Calculated properties

compound & symmetry & theory & VBM depth below vacuum [eV] \\
\hline
trigonal TaFe3Sr3Si2O14(10-10) surface & P321, no. 150 & DFT-r2SCAN & 5.89 \\